Simulation summary

Compound  Space group  Functional  Formation energy [eV per atom]
iridium pentafluoride  Cmcm, orthorhombic  PBE  -1.40